crystal, symmetry, case, functional, result, expt.
ordered KTa₀.₅Nb₀.₅O₃, "Fm-3m, no. 225", at 7.5 GPa, r²SCAN, calculated bandgap energy 2.24 eV, KTa0.5Nb0.5O3 (alloy) at ambient pressure: band gap = 3.6 eV
tetragonal RuNb, -, "+2.4% uniaxial strain along [110], other dimensions held", PBEsol, average DOS within approximately ±0.2 eV of the Fermi level 1.192 states/eV per atom; average electron speed at the Fermi level 4.471 10⁵ m/s; uniaxial stress (tension positive) 7.449 GPa, -
RhRu₂, "C2/c, no. 15", -, PW91, average DOS within approximately ±0.2 eV of the Fermi level 0.893 states/eV per atom, -
ordered Sc₀.₂₅Ga₀.₂₅Al₀.₅N, "P-42m, no. 111", -, HSEsol, calculated direct band gap 4.692 eV, -